DFT results

atomic C adsorbed on Al/Sc-terminated Al3Sc(111) precovered with 13.8 Al per nm², slab area 1.16 × 10⁻¹⁴ cm² per cell / RPBE//rev-vdW-DF2 (remark: the same calculation in rev-vdW-DF2 missed its lab check on clean surfaces) / energy of formation from CH₄(g) and H₂(g) 1.80 eV
gas-phase reaction NbF4(NEt2) → NbF4 + NEt2 / ωB97M(2)//PBE0-D3(BJ) (remark: not checked against measurements) / BDE at 298 K 309.8 kJ mol⁻¹
Mo₃Al₈ [C2/m], Mo-rich by 0.2 at.%, β = 101° / r2SCAN + transition-state theory with r2SCAN vibrations (remark: this method missed its lab check on diffusion in compounds; a lower path may exist) / Arrhenius activation energy of the b-axis net-transport diffusion coefficient (not the tracer one) of Mo at 300 °C 2.14 eV / base-10 logarithm of the net-transport diffusion coefficient of molybdenum along [010], as distinct from its tracer value, in cm²/s at 100 °C -34.7 / base-10 logarithm of the net-transport diffusion coefficient of molybdenum along [010], as distinct from its tracer value, in cm²/s at 300 °C -24.6 / base-10 logarithm of the net-transport diffusion coefficient of molybdenum along [010], as distinct from its tracer value, in cm²/s at 400 °C -21.8 / pre-exponential D0 for net mass transport of Mo along [010], non-tracer 2e-06 cm²/s / ΔV* for Mo diffusion ∥ b (net transport, not tracer) 0.62 atomic volumes
wurtzite Al₀.₇₅Sc₀.₂₅N doped with 12.5% Y on the cation sites, cell and ions relaxed to zero stress, one Al₃₀Sc₁₂Y₆N₄₈ SQS cell, single ferroelectric domain / HSE06 (remark: the same calculation in r2SCAN+rVV10 missed its lab check) / piezoelectric tensor component d33 24.5 pm/V / piezoelectric tensor component d31 -9.1 pm/V / piezoelectric tensor component d15 -2.7 pm/V / substrate-clamped piezoelectric response d33,f along c 12.86 pm/V
Os (osmium) [P6₃/mmc], free-standing (0001) nanofilm (thickness 2.38 nm), [112̄0] transport, 11 ML slab, 300 K / PBEsol on rescaled r2SCAN geometries (remark: not checked against measurements) / G_ball/W (ΔEF = -0.2 eV) 39.0 G₀/nm / G_ball/W (ΔEF = -0.1 eV) 38.7 G₀/nm / G_ball/W (ΔEF = +0.1 eV) 38.9 G₀/nm / G_ball/W (ΔEF = +0.2 eV) 39.1 G₀/nm
the gas-phase dissociation W(OMe)2⁻ → W(OMe)⁻ + OCH3 / ωB97M-V//ωB97X-D3(BJ) (remark: not checked against measurements; the ion is at best metastable) / E_diss at 0 K 4.41 eV
CoVB₃ [Cmcm], at the r2SCAN equilibrium geometry, lattice constants ordered c < a < b / LAK / resistivity–mean free path product for transport along a, constant-λ approximation 11.2 ×10⁻¹⁶ Ω m² / resistivity–mean free path product for transport along b, constant-λ approximation 29.3 ×10⁻¹⁶ Ω m² / (ρ₀λ)_c, constant mean free path 10.5 ×10⁻¹⁶ Ω m² / resistivity × mean free path (constant MFP, based on direction-averaged conductivity) 13.7 ×10⁻¹⁶ Ω m²
ferroelectric o-phase (Pca21) Hf₀.₅Zr₀.₅O₂ (001) layer between two grounded V-terminated VN (111) contacts, ordered alloy, 8 cation layers thick, VN (NaCl structure) strained to the film's in-plane lattice, single-domain state, abrupt interfaces, polarization zero at cubic fluorite / r2SCAN+rVV10 (remark: not checked against measurements) / minimum in-plane principal strain applied to the electrode to match the film (positive for tension) 4.3 % / upper principal value of the electrode's lattice-mismatch strain when fitted to the film (positive if stretched) 4.5 %
gaseous B(NH3), name: ammineboron / B2GP-PLYP-D3(BJ)//ωB97X-D3(BJ) (remark: not checked against measurements; the neutral has a lower form) / VIE 5.99 eV / first adiabatic ionization energy 5.91 eV / electron affinity (adiabatic, anion in loosely held pieces) 3.70 eV
polar dissociation of an isolated HfOCl molecule to HfCl⁺ and O⁻ by electron impact / B2GP-PLYP-D3(BJ)//ωB97X-D3(BJ) (remark: not checked against measurements) / thermochemical threshold at 0 K 13.26 eV
an isolated pair of neutral Y and I atoms, lowest electronic state found / scalar-relativistic r2SCAN / energy separation of the two lowest-lying electronic configurations found at an internuclear distance of 2.2 Å 0.24 eV / energy separation of the two lowest-lying electronic configurations found at an internuclear distance of 2.4 Å 0.14 eV
unsupported (100) nanosheet comprising 4 cationic layers of orthorhombic Pbcn-HfO₂, indices defined for lattice constants 4.9, 5.7, 5.2 Å, nothing adsorbed / r2SCAN+rVV10 (remark: not checked against measurements; the k-mesh can miss a band edge) / ionization energy averaged over both surfaces 7.70 eV / E_vac − E_CBM averaged over both faces 3.24 eV / calculated Eg (counting any surface states) 4.5 eV
amorphous In-Zn oxide (In:Zn = 1:3), H atom (of a hydroxyl; nearest O at 1.026 and 1.51 Å; its O has Zn at 1.98 Å (which has 4 O), Zn at 2.09 Å (4 O), Zn at 2.13 Å (5 O)) at interstitial H (charge +1; as a hydroxyl; nearest metals Zn at 2.3 Å, Zn at 2.3 Å, Zn at 2.5 Å, Zn at 2.5 Å and In at 2.6 Å) / LAK on r2SCAN geometries (remark: such values missed their lab check, which had only other elements; a learned potential made the glass) / electric quadrupole coupling constant C_Q of the ²H nucleus 0.130 MHz / electric-field-gradient (EFG) asymmetry η 0.09
dissociation of adsorbed AlH(CH₃)₂Cl into AlH(CH₃)₂* and Cl* on Al-terminated Al₃Ta(110) / harmonic transition-state theory on r2SCAN+rVV10//rev-vdW-DF2 (remark: the same calculation in rev-vdW-DF2 missed its lab check on barriers) / 200 °C forward rate constant, log10(k/s⁻¹) 7.9 / 300 °C forward rate constant, log10(k/s⁻¹) 8.7 / 400 °C forward rate constant, log10(k/s⁻¹) 9.2 / log10(k_rev/s⁻¹) at 300 °C, per site at unit coverages 7.0
Zr-doped SrTiO₃ perovskite (2 Zr replacing Ti per 8 f.u.), one quasi-random cell, stress-free, space group Cmc21, pseudocubic axes a ≤ b ≤ c, single domain at 0 K and fixed strain / LDA (remark: the same calculation in r2SCAN+rVV10 missed its lab check; the cell is polar, so this may be a frozen ferroelectric's response; its symmetry isn't settled; omits the quantum motion that keeps real SrTiO3 non-polar) / secant permittivity along b between ±1 MV/cm 166 / field-induced polarization along b at 1 MV/cm 14.57 μC/cm2 / energy-storage density W at E = 1 MV/cm (E ∥ b) 4.33 J/cm³
gas-phase dissociation SiMe2F → SiMe2 + F / B2GP-PLYP-D3(BJ)//ωB97X-D3(BJ) (remark: not checked against measurements) / 0 K bond dissociation energy 5.55 eV
Cu(111) (bare) versus SiOCH, represented by methylated amorphous SiO₂ with 2.8 Si–CH₃ and 1.4 OH per nm², initial uptake of pentakis(dimethylamido)tantalum after the inhibitor butanethiol (100 Pa; a full layer wherever it stays), p_precursor = 10 Pa / transition-state theory on r2SCAN+rVV10 (no better than guessing on published processes) (remark: this method missed its lab check on sticking probabilities; first steps on ideal surfaces, not a film's selectivity; one patch of a glass that a learned potential made; the limits are for a further step that takes 1 s or no time; the slab may have a lower form; this approach missed its lab check on selectivity; uptake on Cu(111) is rough) / lower limit of log_10[R_uptake(Cu(111))/R_uptake(SiOCH)] at 150 °C -48.2 / lower limit of log_10[R_uptake(Cu(111))/R_uptake(SiOCH)] at 250 °C -42.6 / upper limit of the common logarithm of the uptake rate on Cu(111) divided by that on SiOCH, 150 °C -40.6 / upper limit of the common logarithm of the uptake rate on Cu(111) divided by that on SiOCH, 250 °C -33.9
Mo(110) with adsorbed CH₂CCH / optB88-vdW//rev-vdW-DF2 (remark: the same calculation in rev-vdW-DF2 missed its lab check) / energy of formation from CH₄(g) and H₂(g) 1.71 eV
SiOCH model surface of methylated a-SiO₂ (2.8 Si-CH₃/nm², 1.4 OH/nm²), reaction [C4H9O3P]H* + Hf(NMe2)4 → [C4H9O3P]Hf(NMe2)3* + HNMe2 (Hf(NMe2)4 = tetrakis(dimethylamido)hafnium) at a full inhibitor layer of butylphosphonic acid (bound by BuPO3H2 + OH* → PC4H10O3* + H2O; 0.7 per nm²), 1.45 nm² supercell, gas pressure 10 Pa / transition-state theory on ωB97M-V//r2SCAN+rVV10 (remark: not checked against measurements; one patch of a glass that a learned potential made; the slab may have a lower form; with estimated vibrations) / Arrhenius desorption energy E_des of the gaseous product, T = 250 °C 0.79 eV / log10(k_des/s⁻¹) of the gaseous product at 250 °C 10.1
non-crystalline Si₃N₄ with 4.3 surface NH₂ and 4.3 surface NH per square nanometer, reaction N-H* + HfCl4 → N-HfCl3* + HCl at a full inhibitor layer of acetic acid (bound by AcOH + NH2* → C2H3O2* + NH3; 4.3 per nm²), 1.16 nm² supercell, gas pressure 10 Pa / transition-state theory on rev-vdW-DF2//r2SCAN+rVV10 (remark: not checked against measurements; its edge-sharing tetrahedra may be unusually reactive; one patch of a glass that a learned potential made; the slab has a lower form; with estimated vibrations) / activation energy for reaction out of the adsorbed state from the Arrhenius equation at 250 °C 2.07 eV / log10 of the first-order rate constant for reaction of the adsorbed species, in s⁻¹, at 250 °C -6.9 / log10 of the reaction probability per surface collision at 250 °C -10.3
reaction [La(H₂O)₉]³⁺ + C₃H₂O₄²⁻ ⇌ [La(C₃H₂O₄)(H₂O)₈]⁺ + H₂O in aqueous solution, ligand, in any protonation state: malonate / LC-ωPBE-D3(BJ)/SMD//B3LYP-D4 with no outer waters (remark: the same calculation in ωB97M-V/SMD missed its lab check; the method's mean absolute error on like measurements is 8.8 log units) / log stability constant (log₁₀ K) at 25 °C 8.2
low-density amorphous structure of InGaZnO₄ at 5.53 grams per cubic centimetre, Ga atom (with a share of the trapped electrons; neighbours O at 1.87, 1.92 and 1.93 Å; nearest metal Zn at 2.34 Å; 3.14 Å from the defect) at interstitial H (charge -1; as a hydroxyl; nearest metals In at 2.5 Å, Ga at 2.6 Å, In at 2.8 Å, In at 2.8 Å and Zn at 2.9 Å) / r2SCAN (remark: a learned potential made the glass; it may ionize in a larger cell; metals trap two of the electrons, and in HSE06 such forms are almost never as stable as charge +1) / change in atomic-sphere s occupancy Δns (same atom, with the defect minus without) 0.12
adsorbate-free Co(0001) surface, ordered monolayer of the phosphonic acid C12H27O3P (R-PO(OH)2 → RPO3* + H2, R = dodecyl), molecular coverage 4.76 nm⁻², 1 per periodic cell / optB88-vdW on rev-vdW-DF2 geometries (remark: this kind of calculation missed its lab check; such changes were mostly too negative; noisy by about 0.05 eV) / overlayer-induced change in work function ΔW -1.78 eV
additional tin atom in the amorphous Ta₅₀C₂₅N₂₅ matrix, seeded in the largest open-volume sites and relaxed, site-averaged / r2SCAN (remark: this method missed its lab check; a learned potential made the glass; other atoms move most in some hops; a lower path may be missing; the glass settled further at some sites; single hops understate the barrier to diffusion) / activation energy of the lowest-barrier elementary jump 1.96 eV / formation energy of the saddle-point configuration of the lowest-barrier hop, with μ_Sn = E(bulk Sn) 4.17 eV